At the rev-vdW-DF2 level, Ir(hfac)(CO) adsorbed on Ir(100) (hfac: hexafluoroacetylacetonate) (remark: a bond is so stretched that an adsorbate may be little more than its pieces) shows a longest C-F bond length within the adsorbate of 1.36 Å.